First-principles data

Within r²SCAN+rVV10, an S atom (in F4S, which has no bond to the surface; bonded to 4 F) of reacted SF6 (split into F4S (with no bond to the surface) and 2 × F (on Si)) on Si0.5Ge0.5(100) with Si–OH and Ge–H on every dimer, alternating sides along the dimer row (surface coverage 0.82 nm⁻²) (remark: one random arrangement of the alloy; other products may be lower) is found to have a minimum S–F bond length of 1.56 Å, a d_max(S–F) of 1.75 Å and a vertical offset Δz from the highest non-H atom of the pre-adsorption surface of 1.6 Å.